Simulation summary

## rock-salt MgO, carbon dopant on an oxygen site, charge q = 0, 2S = 2
DFT (PBEsol) results
shortest C–Mg distance around C (×6): 2.17 angstrom
k_stretch(C–Mg) for the 6 nearest Mg atoms: 4.2 eV/Å²